formula & symmetry & case & method & remark & smallest-magnitude principal value of the ⁶⁹Ga hyperfine tensor [MHz] & ⁶⁹Ga A-tensor eigenvalue of intermediate magnitude [MHz] & ⁶⁹Ga A-tensor eigenvalue of largest magnitude [MHz] \\
\hline
wurtzite gallium mononitride & P6$_{3}$mc, no. 186 & complex of a vacant N site and Zn substituting for Ga ($\mathrm{Va_{N}}$–$\mathrm{Zn_{Ga}}$), charge +1, spin 1/2, about Cs symmetry, nucleus: Ga with 3 N at 1.89 Å, 3.51 Å from the atom with the most spin & HSE06 & this charge is never the stable one; the isotropic part lacks core polarization & -0.98 & -1.16 & 72.6 \\